DFT results

| Crystal | Symmetry | Functional | Result | measured |
|---|---|---|---|---|
| Rb2Li2SiS4 | C222 | DFT-PBE | volume 25.8 Å³ per atom | - |
| FeSbO4 | P2/c, #13 | DFT-r2SCAN | theoretical density 5.41 g/cc; E_hull (compound itself excluded from the hull) 62 meV atom⁻¹; atomisation energy per atom 4.64 eV atom⁻¹ | FeSbO4 (rutile, P42/mnm): density = 6 g/cm³ (powder) |